Computed values

Compound  Symmetry  Case  Functional  Remark  Result
2H-WSe2  P63/mmc  Cl on Se's site  hybrid DFT (HSE06)  at or just beyond a band edge in HSE06  transition level above valence band (0/-1) 1.50 eV; transition level below conduction band (0/-1) -0.05 eV
beta-silicon nitride  -  complex of a C substitutional on Si and an O substitutional on N  PBE0  some electrons of C_Si–O_N(-3) may be the host's own  transition level above valence band (-2/-3) 5.41 eV